| compound | space group | theory | lowest Γ-point phonon frequency excluding acoustic modes (imaginary reported as negative) [1/cm] |
|---|---|---|---|
| CuC2NH2Br | P-1 | HSE06+D3(BJ) | 46.20 |